Calculated properties

RhCu2In [I-4m2, #119] was studied in GGA-PBEsol, where its bulk modulus equals 164 GPa.